r2SCAN predicts that Ta₂NbRu₆Pt₃ (space group C2/m) has a shortest Nb nearest-neighbour distance of 2.744 angstrom and a largest Nb–ligand distance in the first coordination shell of 2.775 angstrom.
MS0 predicts that LaTlSeTe (space group R3m) has a V/N of 35.1 A^3/atom.
HSE12 gives WTiO₄ (space group Imm2) (remark: without LO-TO splitting) a top zone-centre optical mode of 849 cm⁻¹.
MACE-MPA-0 (machine-learned potential) predicts that CaSn₂As (space group P4/mmm) has a ΔEf of -0.40 eV/atom.
HSE06 gives TlCu₂InCl₆ (space group R3̄) a lowest zone-center optical phonon frequency (negative if imaginary) of 33.14 cm⁻¹.
PBEsol predicts that La₂InNiB₂N₂ (space group P4̄m2) has an average DOS within approximately ±0.2 eV of the Fermi level of 0.338 states/eV per atom.
r2SCAN predicts that Li₂HgSnSeTe₃ (space group Cm) ([010] axis strained uniaxially by +1.6%) has a V/N of 31.3 A^3/atom.
HISS gives Mo₃SiGe₅ (space group C2) a V/N of 14.3 A^3/atom.